Compound, System, Theory, Remark, Binding energy offset of the zirconium 3d5/2 photoemission peak from the substrate's own peak [eV], "Zr 3d5/2 CLS in the initial-state approximation, relative to the substrate peak [eV]", Screening component of the substrate-referenced zirconium 3d5/2 binding-energy shift [eV]
hydroxylated m-ZrO₂(-111) slab with 4.5 bridge-bonded OH per nm² of surface, "surface Zr atom (bonded to 6 O, and to N of the adsorbate; 1.2 Å below the adsorbate-free surface's top heavy atom) beside the adsorbed product of the step (O)2Zr(NMe2)2* + H2O → (O)2Zr(NMe2)(OH)* + HNMe2 (earlier: Zr(NMe2)4 binds at O-H and loses NMe2 as HNMe2, then the grafted group loses NMe2 as HNMe2 to another O-H), adsorbed at an areal density of 0.75/nm²", r2SCAN ΔSCF on r2SCAN+rVV10 geometries, "its lab check passed, but had no case like this; the product may have lower forms; less sure for a transition metal in a compound", 0.00, 0.04, -0.04